Calculated properties

r2SCAN shifted to the HSE06 gap + spin-orbit coupling run on Tl2HgThBr6 [R3, #146] finished: long-wavelength refractive index = 1.97, high-frequency dielectric constant = 3.88, RI at 589 nm = 2.05, optical anisotropy Δn in the long-wavelength limit = 0.080, birefringence at 589 nm = 0.103, Abbe number (νd) = 15